Simulation summary

formula	space group	method	result
YV5Co3	Pmm2	PET-OMat, harmonic, on a structure that the potential relaxed and DFT didn't	minimum optical mode frequency at Γ from a machine-learning force field (MLFF, imaginary modes negative) 16 cm^-1; ω_max(Γ) (MLIP, no LO-TO splitting) 356 cm^-1; MLIP-predicted frequency of the softest cell-doubling mode (negative for an unstable mode) 7 cm^-1; imaginary soft-mode frequency from an ML potential (most negative value, 0 if none) 0 cm^-1; maximum phonon frequency (machine-learning potential) 357 cm^-1; average phonon frequency from a machine-learning interatomic potential 193 cm^-1
GaSc	No. 63	revTPSS	theoretical density 4.87 g cm⁻³; total density of states (TDOS) at E_F 0.87 per eV per atom